DFT results

formula & symmetry & theory & remark & ΔH$_{f}$ [eV per atom] \\
\hline
PtZr$_{2}$Si$_{2}$Ge & Pmn2$_{1}$ & DFT (r2SCAN) & - & -0.83 \\
Ba8AgAs5 & I-4 & MS1 & doubtful: it includes the strain energy of another functional's geometry & -1.11 \\
Al$_{3}$CuTi$_{4}$ & R3m & DFT (r2SCAN) & - & -0.12 \\
Mo$_{4}$VGeSi$_{2}$ & I4/mcm & BLYP & doubtful: it includes the strain energy of another functional's geometry & -0.11 \\
Ba$_{2}$Se$_{3}$S & P1 & WC & doubtful: it includes the strain energy of another functional's geometry & -1.41 \\
In$_{6}$Zr$_{5}$Hf & Immm & MACE-MPA-0 (machine-learned potential) & - & -0.30 \\
Fe4Co6NiPd5 & P-1 & MACE-MPA-0 (machine-learned potential) & - & 0.07 \\
AuPdZr$_{4}$ & P4/mmm & DFT (r2SCAN) & - & -0.48 \\
HgSn$_{2}$PbTe$_{4}$ & P2/m & hybrid DFT (HSE06) & - & -0.25 \\
AgSn2Sb & R-3m & hybrid DFT (HSE06) & doubtful: it includes the strain energy of another functional's geometry & 0.13 \\
La$_{4}$H$_{8}$Br$_{3}$Cl & Pm & BEEF-vdW & - & -1.19 \\
V4Mo5 & I4/mmm & PET-MAD-S 1.6 (machine-learned potential) & - & -0.14 \\
WSiGe & Amm2 & DFT-PBEsol & - & 0.03 \\
Zn$_{2}$SiF$_{8}$ & C2/m & DFT-PBEsol & - & -2.64 \\
KCsS$_{2}$ & P-62m & PBEsol+D3 & doubtful: it includes the strain energy of another functional's geometry & -1.06 \\
W$_{5}$V$_{4}$ & C2/m & r2SCAN+rVV10 & doubtful: it includes the strain energy of another functional's geometry & -0.09 \\